{"formula": "amorphous oxide of In and Zn in the atomic ratio 2:1", "case": "O atom (bonded to 4 In; 3.66 Å from the defect) at an O vacancy holding two H (charge +2; as one H on metal and a hydroxyl; the missing O was bonded to 1 In and 2 Zn; nearest metals Zn at 1.7 Å, In at 2.1 Å, Zn at 2.5 Å, In at 3.4 Å and In at 3.5 Å)", "xc": "DFT (r2SCAN)", "remark": "such values missed their lab check; a learned potential made the glass", "C_Q(¹⁷O) [MHz]": 2.91, "asymmetry parameter η of the electric field gradient tensor": 0.55}
{"formula": "an O vacancy with added N near the interface of amorphous HfO2 on amorphous In2O3", "case": "2.0 Å into the amorphous HfO2 from interface 1", "xc": "HISS", "remark": "one site in one model; the defect moves or rebonds away from this site; includes a wider rearrangement of the stack; the same calculation in HSE06 missed its lab check", "Et − Ev (+4/+1), a-In2O3 [eV]": 2.52}
{"formula": "H2O* → OH* + H* on Rh(211) at an hfac precoverage of 1.7 nm⁻²", "case": "1.78 nm² cell, hfac: hexafluoroacetylacetonate", "xc": "harmonic transition-state theory on RPBE//rev-vdW-DF2", "remark": "the layer has a lower arrangement that the search missed; counts from the reactant's rearranged layer; the search may have missed a lower arrangement of the layer; any barrier to entering the layer is left out", "log10 of the reactive sticking probability at 300 °C, assuming no blocking by the layer": -7.3}
{"formula": "amorphous-phase InGaZnO4", "case": "In atom (bonded to 6 O; 3.49 Å from the defect) at an O vacancy holding one H (charge -1; as H on metal; the missing O was bonded to 2 In, 1 Ga and 1 Zn; nearest metals In at 1.8 Å, Zn at 1.9 Å, Ga at 2.3 Å, In at 2.6 Å and Zn at 3.0 Å)", "xc": "LAK on r2SCAN geometries", "remark": "such values missed their lab check, which had only other elements; a learned potential made the glass; it may ionize in a larger cell; metals trap two of the electrons, and in HSE06 such forms are almost never as stable as charge +1", "C_Q(¹¹⁵In) [MHz]": -233}
{"formula": "single Co adatom on bare Si0.5Ge0.5(100), with buckled dimers (p(2×2))", "case": "including reactions with the surface", "xc": "r2SCAN+rVV10", "remark": "this method missed its lab check; an atom lies within the surface; it reacts with the surface, and a lower structure may well be missing", "atomic binding energy to the surface, referenced to the atom in vacuum (positive if bound) [eV]": 4.01}
{"formula": "amorphous In-Ga-Zn-O (In:Ga:Zn = 3:1:1)", "case": "O atom (of those within 4 Å) whose 1s level changes most at an O vacancy holding one H (charge +1)", "xc": "r2SCAN ΔSCF", "remark": "not checked against measurements; a learned potential made the glass; without the cell's charged background, about 0.2 eV higher per unit of positive charge; some sites include a lasting rearrangement of the glass", "average O 1s chemical shift from the mean oxygen binding energy in the defect-free film (24 sites) [eV]": 0.13, "lowest O 1s core-level shift among 24 sites, relative to the mean O 1s binding energy of the defect-free film [eV]": -0.67, "ΔBE(O 1s) relative to the O mean in the defect-free film (max of 24 sites) [eV]": 1.09, "mean core-level binding-energy shift ΔEB of O 1s (5 sites bonded to 2 In and 2 Zn, zero at the O average of the defect-free film) [eV]": 0.03, "mean O 1s core-level binding-energy shift over the 3 sites bonded to 3 In (relative to the O mean in the defect-free film) [eV]": -0.39, "mean core-level binding-energy shift ΔEB of O 1s (4 sites bonded to 3 In and 1 Ga, zero at the O average of the defect-free film) [eV]": 0.58}
{"formula": "HBr on the bare Si(111) (2×2) adatom–rest-atom surface", "case": "coverage 0.65 per nm², reacted: split into Br (on Si) and H (on Si), 1 Br-H bond opened", "xc": "rev-vdW-DF2//r2SCAN+rVV10", "remark": "the same calculation in r2SCAN+rVV10 missed its lab check; other products may be lower", "ΔE_ads, reactive, from the gas phase (exothermic < 0) [eV]": -2.47}
{"formula": "amorphous oxide of In and Zn in the atomic ratio 5:1", "case": "In atom (bonded to 5 O; 3.82 Å from the defect) at interstitial H (charge +1; as a hydroxyl; nearest metals Zn at 2.5 Å, In at 2.6 Å, In at 2.7 Å, In at 2.9 Å and In at 3.1 Å)", "xc": "LAK on r2SCAN geometries", "remark": "such values missed their lab check, which had only other elements; a learned potential made the glass", "C_Q(¹¹⁵In) [MHz]": 158}
{"formula": "initially bare TiN(100), after adding 8.4 Cl per nm²", "case": "one impact of a neutral 25 eV Ar atom, impinging along the normal 0.1 Å from the top atom (Cl), path 0.10 Å from Cl raised 2.2 Å above the top and 0.10 Å from Ti at the top, 0 K substrate, snapshot at maximum force on the projectile", "xc": "PBEsol on r2SCAN geometries", "remark": "not checked against measurements; one trajectory, not a mean", "potential energy relative to the slab at rest and the projectile at infinity [eV]": 12.86}
{"formula": "the reaction IrCp(CO)2* → IrCp(CO)* + CO* on Ir(211) precovered with 7.7 O per nm²", "case": "1.82 nm² cell", "xc": "optB88-vdW//rev-vdW-DF2", "remark": "the same calculation in rev-vdW-DF2 missed its lab check on clean surfaces' barriers", "TS energy vs. gas-phase reactant [eV]": -1.94, "transition-state destabilization relative to the clean surface, both energies referenced to the gas (positive = less stable) [eV]": 2.72}
{"formula": "beta-gallium oxide", "case": "Ti–Zn complex (Ti_{Ga}–Zn_{Ga}), most stable configuration of each charge state", "xc": "hybrid DFT (HSE06)", "remark": "not checked against measurements", "lowest eigenvalue of the elastic dipole tensor in charge state 0 (positive for lattice expansion) [eV]": 4.9, "middle principal value of the elastic dipole tensor Pij at q = 0 (positive = expands the crystal) [eV]": 5.3, "largest principal value of the elastic dipole tensor in charge state 0 (positive for lattice expansion) [eV]": 6.0}
{"formula": "180°-twisted heterobilayer of MgCl2 atop PtS2 with the stacking sequence AbC AcB", "case": "site order bottom to top, uppercase = anion, coherently strained layers", "xc": "r2SCAN+rVV10", "remark": "not checked against measurements", "interlayer separation measured between the facing planes of atoms [Å]": 3.112, "Δφ (electrostatic potential in vacuum, above minus below) [mV]": 180.4, "interlayer shear phonon frequency with the layers treated as rigid [cm^-1]": 19.1, "interlayer breathing mode of rigid layers [cm^-1]": 35.3, "electron transfer between the layers (positive when the upper layer gains electrons) [×10¹² cm⁻²]": -4.84}
{"formula": "gaseous GeH(GeH3)", "case": "name: (germyl)hydridogermanium", "xc": "binary-encounter-Bethe (BEB) theory on G0W0 levels//ωB97X-D3(BJ)", "remark": "not checked against measurements", "total electron-impact ionization cross section at 70 eV [Å²]": 9.67, "total electron-impact ionization cross section at 100 eV [Å²]": 8.72, "total electron-impact ionization cross section at 200 eV [Å²]": 6.20, "total electron-impact ionization cross section at 500 eV [Å²]": 3.34, "total electron-impact ionization cross section at 1000 eV [Å²]": 1.96}
{"formula": "clean InAs(111)B-2×2", "case": "reaction AsH2C(CH3)3(g) → AsHC(CH3)3* + H* (dissociative adsorption) at two atoms of one trimer (bare As and bare As), 1.92 nm² cell", "xc": "r2SCAN+rVV10", "remark": "not checked against measurements", "reactant adsorption energy (negative if bound) [eV]": -0.45, "reaction energy with the separated reactants as the zero of energy, to the product [eV]": -0.38}
{"formula": "hexagonal boron nitride", "case": "Mg–vacancy complex (Mg_{B}–Vac_{N}), at the measured lattice, charge -2, atom: B with 2 N at 1.49 to 1.62 Å and 1 B at 1.86 Å, 1.2 Å from the defect", "xc": "PBEsol ΔSCF on r2SCAN geometries", "remark": "such values missed their lab check, which had only other elements", "B 1s binding energy shift with respect to the pristine bulk [eV]": -3.37}
{"formula": "α-alumina", "case": "C–Zr complex (C_{Al}–Zr_{Al}), charge +2, atom: C with 3 O at 1.30 Å, part of the defect", "xc": "r2SCAN ΔSCF", "remark": "such values missed their lab check; less sure, as charge may have moved towards the hole", "C 1s XPS chemical shift vs. C on the Al site (q = +1) [eV]": 0.31, "final-state contribution to the C 1s core-level shift relative to C on the Al site in charge state +1 [eV]": 0.05}